Ag3Sc2SnSe6 (C2/m) by r2SCAN meta-GGA => L* 65, a* value -2, color parameter b* -4, CIELAB chroma C* 4
Sc2Pd8Te (P4/mmm) by r2SCAN meta-GGA => L* 82, a* value -3, color parameter b* 4, CIELAB chroma C* 5
MnRhCu2 (P4/mmm) by r2SCAN meta-GGA => L* 83, a* value 2, color parameter b* 0.00, CIELAB chroma C* 2
Hf3Ti2Sn3 (P63/mcm) by r2SCAN meta-GGA => L* 79, a* value -4, color parameter b* 10, CIELAB chroma C* 11